First-principles data

Within a collision-limit estimate on PBE0-D3(BJ) with Lindemann falloff, the gas-phase reaction CH3CH(CH3)NCHCHNC(CH2)CH3 → CH3C(CH2)NCHCHNC(CH3)CH3 + H (remark: not checked against measurements) is found to have a log10 of an upper bound on the rate constant in s⁻¹ (300 °C, in 100 Pa of N2) of -10.1.
C on Si's site next to interstitial O in 4H-SiC (space group P63mc) (4H polytype, charge 0, C1 symmetry, local vibrational mode: the 2nd highest of 6) was studied in HSE06 at r²SCAN's lattice (remark: may lie within the host's longitudinal optical band), where its harmonic wavenumber equals 1022 cm-1.